Q: What does r2SCAN+rVV10 give for C6H15N3O7 (space group P21)?
A: The C 2p electron count per atom (filled states) is 2.6, the band center ε_2p − E_VBM of occupied C states is -4.66 eV, the H 1s electron count per atom (filled states) is 0.6, the band center ε_1s − E_VBM of occupied H states is -5.59 eV, the O 2p electron count per atom (filled states) is 4.6 and the band center ε_2p − E_VBM of occupied O states is -2.88 eV.

Q: What does r2SCAN+rVV10 give for BrCl6Nb3S (space group P3m1)?
A: The ⟨V_Bader⟩(Nb) is 13.0 Å³, the ⟨V_Bader⟩(S) is 24.7 Å³, the ⟨V_Bader⟩(Br) is 29.2 Å³ and the ⟨V_Bader⟩(Cl) is 25.9 Å³.

Q: What does r²SCAN give for CaRh2Sn (space group Fm-3m)?
A: The L* (CIELAB colour) is 74, the CIE a* is -3, the color parameter b* is -6 and the CIE 1976 a,b chroma is 7.

Task: estimate the r²SCAN result for Mg2Pd2Au (space group C2/m).
Answer: intensity reflection coefficient at 450 nm 48 %, intensity reflection coefficient at 550 nm 57 %, intensity reflection coefficient at 633 nm 66 % and intensity reflection coefficient at 650 nm 68 %